Computed values

At the r2SCAN+rVV10 level, polar o-Hf0.5Zr0.5O2 with 6.25% of the cations replaced by Gd and 1.56% of the O sites left vacant as compensation (epitaxially strained to the (001) plane of the polar phase at -2% biaxial strain, in its own lowest-energy orientation, single Hf15Zr15Gd2O63 SQS) shows a V/N_cation of 33.85 Å^3 and a σ∥ (mean in-plane stress, tensile positive) of -1.0 GPa.
According to r2SCAN+rVV10, antipolar Pbca-Hf0.5Zr0.5O2 with 3.12% of the host cations replaced by calcium and 1.56% of the oxygen sites left vacant to compensate (unstressed, disorder represented by a single Zr16Hf15CaO63 quasirandom cell) has a V/N_cation of 33.48 Å^3.
At the r2SCAN+rVV10 level, wurtzite AlN doped with 8.33% La on the cation sites ((0001) epitaxial film, +1% biaxial strain, alloy modeled by one Al44La4N48 SQS) shows a V/N_cation of 22.51 Å^3, a c/a of 1.570, a mean wurtzite internal parameter u of 0.3857 and a σ∥ (mean in-plane stress, tensile positive) of 3.9 GPa.
According to r2SCAN+rVV10, antipolar orthorhombic (Pbca) ZrO2 doped with 37.5 cat.% Sn (unstressed, disorder represented by a single Zr20Sn12O64 quasirandom cell) has a V/N_cation of 33.28 Å^3.
According to r2SCAN+rVV10, tetragonal (P42/nmc) ZrO2 with Sc on 6.25% of the cation sites and compensating vacancies on 1.56% of the O sites (clamped to the polar phase's (111) plane at -3% biaxial strain, in its own lowest orientation, one quasi-random Zr30Sc2O63 cell) (remark: the tetragonal cell is distorted, and is tetragonal only on average) has a V/N_cation of 33.89 Å^3 and a σ∥ (mean in-plane stress, tensile positive) of -0.9 GPa.
At the r2SCAN+rVV10 level, wurtzite GaN alloyed with Ca and Hf at 16.7% and 16.7% of the cation sites, respectively ((0001) epitaxial film, 0% biaxial strain, alloy modeled by one Ga32Ca8Hf8N48 SQS) shows a V/N_cation of 25.65 Å^3, a c/a of 1.579, a mean wurtzite internal parameter u of 0.3856 and a σ∥ (mean in-plane stress, tensile positive) of 0.0 GPa.
At the r2SCAN+rVV10 level, antipolar orthorhombic (Pbca) Hf0.5Zr0.5O2 doped with 18.8 cat.% Ce (unstressed, disorder represented by a single Hf13Zr13Ce6O64 quasirandom cell) shows a V/N_cation of 34.78 Å^3.
At the r2SCAN+rVV10 level, antipolar orthorhombic Pbca ZrO2 (polar-phase (001) in-plane lattice, ε∥ = +2%, this phase in its lowest-energy epitaxial orientation) shows a V/N_cation of 34.35 Å^3 and a σ∥ (mean in-plane stress, tensile positive) of 7.4 GPa.
According to r2SCAN+rVV10, Nb/N co-doped o-HfO2 (nonpolar Pbcn, Nb on 12.5% of cation sites, N on 6.25% of anion sites) (unstressed, disorder represented by a single Hf28Nb4O60N4 quasirandom cell) has a V/N_cation of 36.20 Å^3.
At the r2SCAN+rVV10 level, t-phase Hf0.5Zr0.5O2 (space group P42/nmc) with 6.25 cation% Si (epitaxially strained to the (001) plane of the polar phase at +1% biaxial strain, in its own lowest-energy orientation, single Hf15Zr15Si2O64 SQS) (remark: the tetragonal cell is distorted, and is tetragonal only on average) shows a V/N_cation of 33.92 Å^3 and a σ∥ (mean in-plane stress, tensile positive) of 3.8 GPa.
At the r2SCAN+rVV10 level, wurtzite Al0.75Sc0.25N with La on 16.7% of the cation sites ((0001) film at +2% biaxial strain, one quasi-random Al28Sc12La8N48 cell, uniform polarization reversal through the layered hexagonal structure) shows a volume per cation at the transition state of 24.40 Å^3, a lattice parameter ratio c/a of the transition-state structure of 1.395 and a calculated bandgap energy (at the transition state) of 1.63 eV.
According to r2SCAN+rVV10, the antipolar Pbca phase of HfO2 with 6.25% of the cations replaced by Gd, another 3.12% by Ce and 1.56% of the O atoms removed for charge compensation (unstressed, disorder represented by a single Hf29Gd2CeO63 quasirandom cell) has a V/N_cation of 33.69 Å^3.